Calculated properties

TaNaS3 in R3c
functional: MACE-MPA-0+D3(BJ) (machine-learned potential)
average volume per atom: 21 A^3/atom

CaPb2I6 in P3m1
functional: SevenNet-l3i5+D3(BJ) (machine-learned potential)
average volume per atom: 41 A^3/atom